Calculated properties

| formula | space group | case | functional | remark | result |
|---|---|---|---|---|---|
| In5PAs4 | Cm, no. 8 | -4.5% equibiaxial strain in (001) | PET-OMat-S (machine-learned potential) | - | elastic strain energy 33.17 meV atom⁻¹; mean in-plane stress (negative in compression) -4.144 GPa |
| Hg2STe | P3m1, no. 156 | -0.5% equibiaxial strain in (0001) | PET-OMat-S (machine-learned potential) | - | elastic strain energy 0.284 meV atom⁻¹; mean in-plane stress (negative in compression) -0.307 GPa |
| TaMo3S7Te | Cm, no. 8 | under biaxial strain of -1.5% in the (100) plane, other dimensions fixed | PBE+D3(BJ) | - | elastic strain energy 6.982 meV atom⁻¹; mean in-plane stress (negative in compression) -3.913 GPa |
| CuTaS3 | Pnma | -1.2% biaxial strain in the (001) plane | DFT (PBEsol) | - | elastic strain energy 2.314 meV atom⁻¹; mean in-plane stress (negative in compression) -1.526 GPa |
| ScCu2InO4 | C2/m, no. 12 | +3% strain applied along the [001] axis | SevenNet-l3i5 (machine-learned potential) | - | elastic strain energy 4.232 meV atom⁻¹; stress along the uniaxial loading direction (positive for tension) 3.330 GPa |
| MgZn5O6 | Cm, no. 8 | under biaxial strain of +2.4% in the (001) plane, other dimensions fixed | rigid-ion Morse (force field) | - | elastic strain energy 13.35 meV atom⁻¹; mean in-plane stress (negative in compression) 7.169 GPa |
| wurtzite zinc(II) oxide | P6_3mc, no. 186 | ε = +1.6% along [1-100], all other strain components zero | Tersoff (force field) | - | elastic strain energy 1.916 meV atom⁻¹; stress along the uniaxial loading direction (positive for tension) 3.168 GPa |
| Au5Sn | R32 | +1.6% biaxial strain in the (10-10) plane | DFT-LDA | doubtful | elastic strain energy 5.263 meV atom⁻¹ |
| MgZn3O4 | Amm2 | +0.75% uniaxial strain along [001] | rigid-ion Morse (force field) | - | elastic strain energy 0.232 meV atom⁻¹; stress along the uniaxial loading direction (positive for tension) 0.809 GPa |
| B2NP | R3m | +2% biaxial strain in the (0001) plane, other dimensions held | DFT (PBE) | - | elastic strain energy 11.14 meV atom⁻¹; mean in-plane stress (negative in compression) 9.635 GPa |
| La3NbO7 | Cmcm, no. 63 | -2.4% equibiaxial strain in (001) | PET-OMat-S (machine-learned potential) | - | elastic strain energy 13.05 meV atom⁻¹; mean in-plane stress (negative in compression) -5.861 GPa |
| alpha-moly disilicide | I4/mmm, no. 139 | +0.8% strain applied along the [110] axis | PET-OMAD-S (machine-learned potential) | - | elastic strain energy 0.990 meV atom⁻¹; stress along the uniaxial loading direction (positive for tension) 3.004 GPa |
| ZrCl4 | P2/c | +2.25% shear strain between [010] and [001] | PET-OMAD-S+D3(BJ) (machine-learned potential) | - | elastic strain energy 0.473 meV atom⁻¹; shearing stress (τ) 0.260 GPa |
| CsRbSnI6 | F-43m | -1.5% biaxial strain in the (111) plane | DFT (PBEsol) | - | elastic strain energy 1.648 meV atom⁻¹; mean in-plane stress (negative in compression) -0.439 GPa |
| AcN (actinium mononitride) | P6_3mc, no. 186 | +0.75% equibiaxial strain in (0001) | r2SCAN meta-GGA | - | elastic strain energy 0.582 meV atom⁻¹; mean in-plane stress (negative in compression) 0.510 GPa |
| HfSeTe | - | sheet, +1.2% biaxial strain in its plane | PET-OMat-S (machine-learned potential) | - | elastic strain energy 2.352 meV atom⁻¹; mean normal membrane stress (tension positive) 0.715 N/m |